First-principles data

According to r2SCAN+rVV10, a surface Ir atom (bonded to 9 Ir, and to N of the adsorbate; 1.1 Å below the adsorbate-free surface's top heavy atom) beside reacted SiH3(NMe2) (split into C2H7NSi (on Ir and O), H (on Ir) and OH (with O from the slab, with no bond to the surface)) on Ir(111)-(2×2) with 0.25 ML of O in fcc sites (surface concentration Γ = 0.98 nm⁻²) (remark: other products may be lower) has a minimum Ir–Ir bond length of 2.66 angstrom, a longest Ir-Ir bond distance of 2.77 angstrom and a surface–adsorbate Ir–N bond length of 2.20 angstrom.